DFT results

- InS (R3m): HSE06+D3(BJ) computed band gap 1.70 eV; vs measured: InS (β, orthorhombic, Pnnm): band gap 2.07 eV (indirect)